formula  symmetry  functional  shear modulus [GPa]  Young's modulus [GPa]
MnPdTe  P4/nmm  r²SCAN+rVV10  21  59